According to r²SCAN ΔSCF on r²SCAN+rVV10 geometries, an O atom (in C12H15HfO; bonded to H and Hf, and to Hf of the surface; donating an H bond to O) of the adsorbed product of the step O-Hf(MeCp)2(OMe)* + H2O → O-Hf(MeCp)2(OH)* + MeOH (earlier: Hf(MeCp)2Me(OMe) binds at O-H and loses Me as CH4) on hydroxylated monoclinic HfO2(-111), with 2.3 terminal OH and 2.3 bridging OH per nm² (coverage 0.76 per nm²) (remark: its lab check passed, but had no case like this; the product may have lower forms) has an EB(O 1s) (adsorbate-free surface E_vac = 0, calibrated to one experimental line) of 536.95 eV, an O 1s BE shift from the substrate signal of 1.74 eV, a ΔBE_initial(O 1s) vs. substrate peak of 0.93 eV and an O 1s final-state shift vs. the substrate line of 0.81 eV.
According to HSE06 ΔSCF on r²SCAN+rVV10 geometries, a surface O atom (bonded to 3 Al, and to O of the adsorbate; 0.2 Å below the adsorbate-free surface's top heavy atom) beside adsorbed atomic O on pristine α-Al2O3(0001) (adsorption density 0.73 nm⁻²) (remark: less sure, as electrons probably drifted into a level that the hole pulls down) has an EB(O 1s) (adsorbate-free surface E_vac = 0, calibrated to one experimental line) of 537.80 eV and an O 1s BE shift from the substrate signal of 2.56 eV.
At the PBEsol ΔSCF on r²SCAN+rVV10 geometries level, a surface O atom (bonded to H and Si, and to Hf of the adsorbate; 0.3 Å below the adsorbate-free surface's top heavy atom) beside the adsorbed product of the step (O)2HfCl2* + H2O → (O)2HfCl(OH)* + HCl (earlier: HfCl4 binds at O-H and loses Cl as HCl, then the grafted group loses Cl as HCl to another O-H) on am-SiO2 with a surface OH concentration of 4.1 per nm² (adsorption density 0.69 nm⁻²) (remark: its lab check passed, but had no case like this; one small patch, and a learned potential made the glass; the surface is metastable, as it has a lower form; the product may have lower forms) shows an EB(O 1s) (adsorbate-free surface E_vac = 0, calibrated to one experimental line) of 539.72 eV and an O 1s BE shift from the substrate signal of 1.56 eV.